When an O atom (neighbours Ga at 1.81 Å (which has 4 O), Zn at 2.01 Å (4 O), Zn at 2.09 Å (4 O), Zn at 2.13 Å (5 O)) in amorphous In-Ga-Zn oxide (In:Ga:Zn = 2:1:3) (defect-free, quenched sample 5, 1 eV broadening, energy scale calibrated to ZnO's measured peak) is calculated with r2SCAN with half a core hole (remark: not checked against measurements; a learned potential made the glass), the O K-edge σ_abs at peak 1 of 3 is 0.84 Mb, the σ_abs at O K-edge peak 2 of 3 is 1.11 Mb and the O K-edge absorption cross section at the 3rd of 3 peaks is 1.13 Mb.
When an O atom (neighbours Ga at 1.78 Å (which has 4 O), Ga at 1.80 Å (4 O), Zn at 2.44 Å (5 O)) in amorphous Ga-Zn oxide (Ga:Zn = 1:2) (defect-free, quenched sample 7, rearranged to a lower form, 1 eV broadening, energy scale calibrated to ZnO's measured peak) is calculated with r2SCAN with a full core hole (remark: not checked against measurements; a learned potential made the glass), the O K-edge σ_abs at peak 1 of 3 is 0.86 Mb, the σ_abs at O K-edge peak 2 of 3 is 0.86 Mb and the O K-edge absorption cross section at the 3rd of 3 peaks is 0.60 Mb.
We ran r2SCAN with a full core hole on an O atom (neighbours In at 2.01 Å (which has 5 O), In at 2.12 Å (4 O), In at 2.15 Å (6 O); 3.02 Å from the defect) at an O vacancy (charge 0; the missing O was bonded to 3 In and 1 Ga; nearest metals In at 1.8 Å, Ga at 1.9 Å, In at 2.6 Å, In at 3.4 Å and In at 3.6 Å) in amorphous In-Ga-Zn oxide (In:Ga:Zn = 2:1:1) (1 eV broadening, energy scale calibrated to ZnO's measured peak) (remark: not checked against measurements; a learned potential made the glass) and found that its O K-edge σ_abs at peak 1 of 2 is 0.83 Mb and its σ_abs at O K-edge peak 2 of 2 is 0.73 Mb.
When an O atom (neighbours Ga at 1.92 Å (which has 4 O), In at 2.27 Å (6 O), Zn at 2.28 Å (5 O), In at 2.33 Å (6 O), In at 2.51 Å (6 O)) in amorphous In-Ga-Zn oxide (In:Ga:Zn = 3:2:1) (defect-free, quenched sample 5, 1 eV broadening, energy scale calibrated to ZnO's measured peak) is calculated with r2SCAN with a full core hole (remark: not checked against measurements; a learned potential made the glass), the O K-edge σ_abs at peak 1 of 4 is 1.07 Mb, the σ_abs at O K-edge peak 2 of 4 is 0.79 Mb, the O K-edge absorption cross section at the 3rd of 4 peaks is 0.82 Mb and the peak absorption cross section σ_peak at the oxygen K edge (4th peak out of 4) is 0.54 Mb.
We ran r2SCAN with a full core hole on an O atom (neighbours In at 2.08 Å (which has 5 O), In at 2.23 Å (6 O), In at 2.24 Å (5 O), In at 2.28 Å (6 O)) in amorphous In-Zn oxide (In:Zn = 2:1) (defect-free, quenched sample 3, 1 eV broadening, energy scale calibrated to ZnO's measured peak) (remark: not checked against measurements; a learned potential made the glass) and found that its O K-edge σ_abs at peak 1 of 3 is 1.29 Mb, its σ_abs at O K-edge peak 2 of 3 is 0.81 Mb and its O K-edge absorption cross section at the 3rd of 3 peaks is 0.41 Mb.
We ran r2SCAN with half a core hole on an O atom (neighbours In at 2.09 Å (which has 6 O), In at 2.10 Å (5 O), In at 2.29 Å (6 O), In at 2.29 Å (5 O)) in amorphous phase of In-Ga-Zn-O with 3:1:1 cation stoichiometry (no defects, quench #8, broadening = 1 eV, energy calibrated to expt. ZnO peak) (remark: not checked against measurements; a learned potential made the glass) and found that its O K-edge σ_abs at peak 1 of 3 is 1.25 Mb, its σ_abs at O K-edge peak 2 of 3 is 0.86 Mb and its O K-edge absorption cross section at the 3rd of 3 peaks is 0.93 Mb.
When an O atom (neighbours Ga at 1.88 Å (which has 4 O), Ga at 1.96 Å (5 O), Ga at 2.02 Å (5 O); 2.61 Å from the defect) at an O vacancy (charge +2; the missing O was bonded to 1 In and 2 Ga; nearest metals In at 1.8 Å, Ga at 2.2 Å, Ga at 2.5 Å, In at 3.2 Å and Ga at 3.5 Å) in amorphous phase of In-Ga-Zn-O with 1:4:1 cation stoichiometry (1 eV line broadening, absolute energy scale set by the measured peak of ZnO) is calculated with r2SCAN with half a core hole (remark: not checked against measurements; a learned potential made the glass; includes a lasting rearrangement of the glass), the O K-edge σ_abs at peak 1 of 4 is 1.20 Mb, the σ_abs at O K-edge peak 2 of 4 is 1.09 Mb, the O K-edge absorption cross section at the 3rd of 4 peaks is 0.92 Mb and the peak absorption cross section σ_peak at the oxygen K edge (4th peak out of 4) is 0.74 Mb.
When an O atom (neighbours Ga at 1.95 Å (which has 4 O), Zn at 1.98 Å (4 O), In at 2.14 Å (5 O), In at 2.27 Å (6 O)) in amorphous phase of In-Ga-Zn-O with 5:1:6 cation stoichiometry (no defects, quench #6, broadening = 1 eV, energy calibrated to expt. ZnO peak) is calculated with LAK with a full core hole on r2SCAN geometries (remark: not checked against measurements; a learned potential made the glass), the O K-edge σ_abs at peak 1 of 3 is 1.04 Mb, the σ_abs at O K-edge peak 2 of 3 is 0.83 Mb and the O K-edge absorption cross section at the 3rd of 3 peaks is 0.34 Mb.
When an O atom (neighbours Ga at 1.87 Å (which has 4 O), Zn at 1.95 Å (4 O), Zn at 2.24 Å (5 O), In at 2.26 Å (6 O); 2.58 Å from the defect) at an O vacancy (charge +2; the missing O was bonded to 1 In, 1 Ga and 2 Zn; nearest metals Zn at 2.2 Å, Zn at 2.4 Å, Ga at 2.5 Å, In at 2.6 Å and Ga at 3.5 Å) in amorphous InGaZnO₄ (1 eV line broadening, absolute energy scale set by the measured peak of ZnO) is calculated with LAK with a full core hole on r2SCAN geometries (remark: not checked against measurements; a learned potential made the glass), the O K-edge σ_abs at peak 1 of 2 is 1.36 Mb and the σ_abs at O K-edge peak 2 of 2 is 0.43 Mb.
We ran r2SCAN with half a core hole on an O atom (neighbours Zn at 1.90 Å (which has 4 O), Zn at 1.92 Å (4 O), Zn at 1.96 Å (4 O), Zn at 2.34 Å (4 O); 2.35 Å from the defect) at an O vacancy (charge 0; the missing O was bonded to 1 Ga and 3 Zn; nearest metals Zn at 1.5 Å, Ga at 1.6 Å, Zn at 2.0 Å, Zn at 2.7 Å and Zn at 3.5 Å) in amorphous In-Ga-Zn oxide (In:Ga:Zn = 1:3:6) (1 eV broadening, energy scale calibrated to ZnO's measured peak) (remark: not checked against measurements; a learned potential made the glass) and found that its O K-edge σ_abs at peak 1 of 3 is 1.15 Mb, its σ_abs at O K-edge peak 2 of 3 is 0.92 Mb and its O K-edge absorption cross section at the 3rd of 3 peaks is 0.58 Mb.
When an O atom (neighbours Ga at 1.85 Å (which has 4 O), Ga at 1.88 Å (3 O), Zn at 2.18 Å (5 O); 2.71 Å from the defect) at an O vacancy (charge 0; the missing O was bonded to 3 Ga; nearest metals Ga at 1.5 Å, Ga at 1.9 Å, Ga at 2.5 Å, Ga at 3.1 Å and Ga at 3.5 Å) in amorphous oxide of Ga and Zn in the atomic ratio 5:1 (1 eV line broadening, absolute energy scale set by the measured peak of ZnO) is calculated with LAK with a full core hole on r2SCAN geometries (remark: not checked against measurements; a learned potential made the glass), the O K-edge σ_abs at peak 1 of 2 is 0.92 Mb and the σ_abs at O K-edge peak 2 of 2 is 1.02 Mb.
When an O atom (neighbours Ga at 1.82 Å (which has 4 O), Ga at 1.85 Å (4 O), In at 2.30 Å (4 O); 3.62 Å from the defect) at an O vacancy (charge 0; the missing O was bonded to 1 In and 3 Ga; nearest metals Ga at 1.4 Å, In at 2.0 Å, Ga at 2.3 Å, Ga at 2.6 Å and Ga at 3.5 Å) in amorphous In-Ga-Zn oxide (In:Ga:Zn = 1:2:1) (1 eV broadening, energy scale calibrated to ZnO's measured peak) is calculated with r2SCAN with a full core hole (remark: not checked against measurements; a learned potential made the glass), the O K-edge σ_abs at peak 1 of 3 is 0.84 Mb, the σ_abs at O K-edge peak 2 of 3 is 0.93 Mb and the O K-edge absorption cross section at the 3rd of 3 peaks is 0.71 Mb.
When an O atom (of a hydroxyl; neighbours Ga at 1.92 Å (which has 5 O), In at 2.08 Å (5 O); H at 0.980 Å; 0.98 Å from the defect) at interstitial H (charge +1; as a hydroxyl; nearest metals Zn at 2.3 Å, Ga at 2.5 Å, In at 2.6 Å, In at 3.4 Å and In at 3.4 Å) in amorphous phase of In-Ga-Zn-O with 4:1:1 cation stoichiometry (1 eV line broadening, absolute energy scale set by the measured peak of ZnO) is calculated with LAK with a full core hole on r2SCAN geometries (remark: not checked against measurements; a learned potential made the glass; includes a lasting rearrangement of the glass), the O K-edge σ_abs at peak 1 of 2 is 1.23 Mb and the σ_abs at O K-edge peak 2 of 2 is 0.87 Mb.
We ran LAK with a full core hole on r2SCAN geometries on an O atom (of a hydroxyl; neighbours Ga at 1.89 Å (which has 4 O), Ga at 2.00 Å (5 O); H at 0.967 Å; 0.97 Å from the defect) at interstitial H (charge +1; as a hydroxyl; nearest metals Ga at 2.5 Å, Ga at 2.5 Å, Ga at 2.7 Å, Ga at 2.8 Å and Ga at 3.1 Å) in amorphous oxide of In and Ga in the atomic ratio 1:5 (1 eV line broadening, absolute energy scale set by the measured peak of ZnO) (remark: not checked against measurements; a learned potential made the glass) and found that its O K-edge σ_abs at peak 1 of 4 is 1.54 Mb, its σ_abs at O K-edge peak 2 of 4 is 0.70 Mb, its O K-edge absorption cross section at the 3rd of 4 peaks is 0.56 Mb and its peak absorption cross section σ_peak at the oxygen K edge (4th peak out of 4) is 0.52 Mb.
We ran LAK with a full core hole on r2SCAN geometries on an O atom (neighbours In at 2.01 Å (which has 5 O), In at 2.04 Å (5 O), In at 2.22 Å (6 O)) in amorphous oxide of In and Ga in the atomic ratio 1:1 (no defects, quench #7, broadening = 1 eV, energy calibrated to expt. ZnO peak) (remark: not checked against measurements; a learned potential made the glass) and found that its O K-edge σ_abs at peak 1 of 3 is 0.78 Mb, its σ_abs at O K-edge peak 2 of 3 is 0.68 Mb and its O K-edge absorption cross section at the 3rd of 3 peaks is 0.45 Mb.
We ran LAK with a full core hole on r2SCAN geometries on an O atom (neighbours Zn at 2.02 Å (which has 5 O), Zn at 2.05 Å (5 O), In at 2.20 Å (6 O), In at 2.26 Å (5 O)) in amorphous oxide of In and Zn in the atomic ratio 1:5 (no defects, quench #2, broadening = 1 eV, energy calibrated to expt. ZnO peak) (remark: not checked against measurements; a learned potential made the glass) and found that its O K-edge σ_abs at peak 1 of 2 is 0.96 Mb and its σ_abs at O K-edge peak 2 of 2 is 0.77 Mb.